* rhombohedral intermetallic Lu2YPt2 [R-3, #148]: r²SCAN volumetric mass density 11.87 g/cm^3, cohesive energy E_c 5.97 eV/atom, DOS at the Fermi level 0.956 per eV per atom
* monoclinic lithium cobalt oxide (LiCo3O6) [C2/m, #12]: r²SCAN+U volumetric mass density 4.71 g/cm^3, energy above the lowest-energy combination of other phases 83 meV atom⁻¹
* tetragonal BH4Na [P4_2/nmc, #137]: r²SCAN+rVV10 volumetric mass density 1.20 g/cm^3, energy above the lowest-energy combination of other phases -85 meV atom⁻¹, cohesive energy E_c 3.19 eV/atom; vs lab value: BH4Na (Fm-3m): density 1.08 g/cm³
* K2O2 [Cmce]: r²SCAN volumetric mass density 2.44 g/cm^3, energy above the lowest-energy combination of other phases -91 meV atom⁻¹, cohesive energy E_c 3.03 eV/atom; vs lab value: density 2.4 g/cm³
* orthorhombic Au2Cs4PSb [Amm2, #38]: r²SCAN volumetric mass density 5.75 g/cm^3, energy above the lowest-energy combination of other phases 0 meV atom⁻¹, cohesive energy E_c 2.55 eV/atom
* orthorhombic lanthanum rhenium oxide (La5Re2O12) [Cmmm, #65]: r²SCAN volumetric mass density 7.17 g/cm^3, energy above the lowest-energy combination of other phases 65 meV atom⁻¹, cohesive energy E_c 6.68 eV/atom, DOS at the Fermi level 0.20 per eV per atom
* tetragonal intermetallic Mn2FeCo2 [I4/mmm, #139]: r²SCAN volumetric mass density 7.81 g/cm^3, cohesive energy E_c 4.32 eV/atom, DOS at the Fermi level 0.18 per eV per atom
* monoclinic manganese tungsten bromide (MnWBr5) [C2/m, #12]: r²SCAN+U+rVV10 volumetric mass density 5.03 g/cm^3, energy above the lowest-energy combination of other phases 55 meV atom⁻¹
* tetragonal thallium iron chloride (Tl4Fe3Cl12) [I4/m, #87]: r²SCAN+U+rVV10 volumetric mass density 4.96 g/cm^3
* tetragonal erbium mercury antimonide (Er2HgSb2) [P4/nmm, #129], spin-restricted: r²SCAN volumetric mass density 9.23 g/cm^3, DOS at the Fermi level 0.221 per eV per atom
* Rh3Te [P63/mmc]: PBE volumetric mass density 11.45 g/cm^3, energy above the lowest-energy combination of other phases 190 meV atom⁻¹, cohesive energy E_c 4.87 eV/atom, DOS at the Fermi level 1.16 per eV per atom
* rhombohedral intermetallic LiCo2Pd4Cu [R-3m, #166]: r²SCAN volumetric mass density 9.55 g/cm^3, energy above the lowest-energy combination of other phases 51 meV atom⁻¹, cohesive energy E_c 4.04 eV/atom, DOS at the Fermi level 0.72 per eV per atom